Si₀.₅Ge₀.₅(100)-(2×1) slab whose dimer atoms each carry one H, surface Si atom (bonded to 3 Ge, and to Si of the adsorbate; level with the adsorbate-free surface's top heavy atom) beside the adsorbed product of the step Si-H* + SiH2(NEt2)2 → Si-SiH2(NEt2)* + HNEt2, coverage 0.82 per nm²; HSE06 ΔSCF on r2SCAN+rVV10 geometries (remark: its lab check passed, but had no case like this; one random arrangement of the alloy; the product may have lower forms); core-level Si 2p3/2 binding energy (from the vacuum level of the adsorbate-free surface, calibrated to one measured line) 103.88 eV; core-level Si 2p3/2 binding-energy shift (relative to the substrate's own line) -0.12 eV
bare β-Si₃N₄ (0001) surface, surface Si atom (bonded to 3 N, and to C of the adsorbate; 0.2 Å below the adsorbate-free surface's top heavy atom) beside reacted SiMe3(NHSiMe3) (split into C5H16NSi2 (on N and Si) and CH3 (on Si)), coverage 0.67 per nm²; HSE06 ΔSCF on r2SCAN+rVV10 geometries (remark: its lab check passed, but had no case like this; the surface is metastable, as it has a lower form; other products may be lower); core-level Si 2p3/2 binding energy (from the vacuum level of the adsorbate-free surface, calibrated to one measured line) 107.00 eV; core-level Si 2p3/2 binding-energy shift (relative to the substrate's own line) 0.19 eV